{"formula": "ZrGeSe₃S", "sg": "Cmc2₁, orthorhombic", "case": "T = 600 K", "xc": "r2SCAN+rVV10", "frequency below which heat is carried in 100 nm grains (50%) [cm-1]": 57, "frequency below which heat is carried in 100 nm grains (90%) [cm-1]": 118}
{"formula": "MgInVO₄ (magnesium indium vanadium oxide)", "sg": "P4₁22, tetragonal", "case": "T = 300 K", "xc": "r2SCAN+U", "frequency below which heat is carried in 100 nm grains (50%) [cm-1]": 91, "frequency below which heat is carried in 100 nm grains (90%) [cm-1]": 242}
{"formula": "double perovskite Ca₂InNbO₆", "case": "T = 300 K", "xc": "r²SCAN", "frequency below which heat is carried in 100 nm grains (50%) [cm-1]": 83, "frequency below which heat is carried in 100 nm grains (90%) [cm-1]": 253}
{"formula": "bismuth orthoarsenate (BiAsO₄)", "sg": "P2₁/c, monoclinic", "case": "T = 300 K", "xc": "r²SCAN", "frequency below which heat is carried in 100 nm grains (50%) [cm-1]": 56, "frequency below which heat is carried in 100 nm grains (90%) [cm-1]": 363}
{"formula": "ZnGeAsP", "sg": "I2₁2₁2₁, orthorhombic", "case": "T = 600 K", "xc": "r²SCAN", "frequency below which heat is carried in 100 nm grains (50%) [cm-1]": 66, "frequency below which heat is carried in 100 nm grains (90%) [cm-1]": 141}
{"formula": "YAlO3", "sg": "R-3c", "case": "at 300 K", "xc": "r²SCAN", "frequency below which heat is carried in 100 nm grains (50%) [cm-1]": 316, "frequency below which heat is carried in 100 nm grains (90%) [cm-1]": 566}
{"formula": "Ca₂TiO₄ (calcium titanium oxide)", "sg": "Pnma, orthorhombic", "case": "T = 600 K", "xc": "r²SCAN", "frequency below which heat is carried in 100 nm grains (50%) [cm-1]": 84, "frequency below which heat is carried in 100 nm grains (90%) [cm-1]": 212}
{"formula": "Sr₂MgSb₂ (strontium magnesium antimonide)", "sg": "Cmc2₁, orthorhombic", "case": "T = 300 K", "xc": "r2SCAN+rVV10", "frequency below which heat is carried in 100 nm grains (50%) [cm-1]": 47, "frequency below which heat is carried in 100 nm grains (90%) [cm-1]": 96}
{"formula": "double perovskite Sr₂NdSbO₆", "case": "T = 600 K", "xc": "r²SCAN", "frequency below which heat is carried in 100 nm grains (50%) [cm-1]": 61, "frequency below which heat is carried in 100 nm grains (90%) [cm-1]": 339}
{"formula": "CaPdPt2O6", "sg": "Cmmm", "case": "at 300 K", "xc": "r²SCAN", "frequency below which heat is carried in 100 nm grains (50%) [cm-1]": 115, "frequency below which heat is carried in 100 nm grains (90%) [cm-1]": 244}
{"formula": "MgHgCd2S4", "sg": "I-42m", "case": "at 300 K", "xc": "r2SCAN+rVV10", "frequency below which heat is carried in 100 nm grains (50%) [cm-1]": 45, "frequency below which heat is carried in 100 nm grains (90%) [cm-1]": 98}
{"formula": "YCuZrS₄ (yttrium copper zirconium sulfide)", "sg": "Imma, orthorhombic", "case": "T = 300 K", "xc": "r²SCAN", "frequency below which heat is carried in 100 nm grains (50%) [cm-1]": 50, "frequency below which heat is carried in 100 nm grains (90%) [cm-1]": 177}
{"formula": "rhombohedral erbium oxide fluoride", "case": "T = 300 K", "xc": "r²SCAN", "frequency below which heat is carried in 100 nm grains (50%) [cm-1]": 94, "frequency below which heat is carried in 100 nm grains (90%) [cm-1]": 244}
{"formula": "LaCrO3", "sg": "Pnma", "case": "at 600 K", "xc": "r2SCAN+U", "frequency below which heat is carried in 100 nm grains (50%) [cm-1]": 73, "frequency below which heat is carried in 100 nm grains (90%) [cm-1]": 335}
{"formula": "RbMnP (rubidium manganese phosphide)", "sg": "P4/nmm, tetragonal", "case": "T = 300 K", "xc": "r2SCAN+rVV10", "frequency below which heat is carried in 100 nm grains (50%) [cm-1]": 60, "frequency below which heat is carried in 100 nm grains (90%) [cm-1]": 137}
{"formula": "dilithium tetrafluoroberyllate (Li₂BeF₄)", "sg": "R3̄, rhombohedral", "case": "T = 600 K", "xc": "r²SCAN", "frequency below which heat is carried in 100 nm grains (50%) [cm-1]": 57, "frequency below which heat is carried in 100 nm grains (90%) [cm-1]": 215}